free-standing (101) slab of tetragonal (P42/nmc) ZrO2 with 6 cation layers, indexed on a 3.6 × 3.6 × 5.2 Å cell, bare, doped with 1 Ta for Zr and 1 N for O per 45 Å² cell, dopants in the middle layers; r²SCAN+rVV10 (remark: not checked against measurements); ΔE_sol for host + monoclinic TaON → doped host + monoclinic ZrO2 0.667 eV per Ta; magnitude of the doping-induced change in the vacuum-level step 0.10 eV